Calculated properties

Within r2SCAN meta-GGA, monoclinic NpCrOSe$_{2}$ (C2/m, #12) is found to have a mean Bader basin volume (Cr) of 10.3 Å³, a mean Bader basin volume (Np) of 19.2 Å³, a mean Bader basin volume (O) of 11.7 Å³ and a mean Bader basin volume (Se) of 25.4 Å³. rhombohedral Ga$_{2}$Co$_{3}$Ti$_{2}$ (R-3m, #166) was studied in r2SCAN meta-GGA, where its mean Bader basin volume (Ti) equals 9.8 Å³, its mean Bader basin volume (Co) equals 14.5 Å³ and its mean Bader basin volume (Ga) equals 15.4 Å³. monoclinic SnCuLiO$_{4}$ (C2/m, #12) was studied in r2SCAN meta-GGA, where its mean Bader basin volume (Li) equals 3.4 Å³, its mean Bader basin volume (Cu) equals 8.3 Å³, its mean Bader basin volume (Sn) equals 10.0 Å³ and its mean Bader basin volume (O) equals 14.3 Å³. Within r2SCAN meta-GGA, orthorhombic ZnTi$_{2}$O (Cmcm, #63) is found to have a mean Bader basin volume (Ti) of 11.3 Å³, a mean Bader basin volume (Zn) of 17.4 Å³ and a mean Bader basin volume (O) of 10.1 Å³.